Calculated properties

YSc2InN4 (Pmmm, orthorhombic) was studied in PET-OMat-S (machine-learned potential), where its formation energy per atom equals -1.30 eV/atom.
strontium acetylide (C2/m, monoclinic) was studied in DFT (PBEsol), where its formation energy per atom equals 0.08 eV/atom. In the lab, SrC2 (tetragonal, I4/mmm) shows a formation enthalpy of -75 kJ/mol (298.15 K).
InB3N2As2 (Pmm2, orthorhombic) was studied in r²SCAN+D3(BJ), where its formation energy per atom equals 0.27 eV/atom.
K2CuAuBr6 (I4/mmm, tetragonal) was studied in PET-MAD-S 1.6 (machine-learned potential), where its formation energy per atom equals -1.11 eV/atom.
ZrSn2Se6 (P-31m, trigonal) was studied in DFT-LDA (remark: doubtful: it includes the strain energy of another functional's geometry), where its formation energy per atom equals -0.58 eV/atom.
Within HSE06 hybrid DFT, Cs3NbO8 (I-42m, tetragonal) is found to have a formation energy per atom of -1.40 eV/atom.
Within SevenNet-0 (machine-learned potential), Lu2RhCuGe4 (Amm2, orthorhombic) is found to have a formation energy per atom of -0.59 eV/atom.
LiLaO2 (R-3m) was studied in WC, where its formation energy per atom equals -2.67 eV/atom.
Within r2SCAN meta-GGA, YTiH6 (Fm-3m, cubic) is found to have a formation energy per atom of -0.11 eV/atom.
Ti2InN MAX phase was studied in DFT-LDA (remark: doubtful: it includes the strain energy of another functional's geometry), where its formation energy per atom equals -1.36 eV/atom.
Sc2GeTe4 (C2/m, monoclinic) was studied in DFT (PBEsol), where its formation energy per atom equals -0.87 eV/atom.
Within PET-OMAD-S (machine-learned potential), Zr2AuAg (Pmma) is found to have a formation energy per atom of -0.37 eV/atom.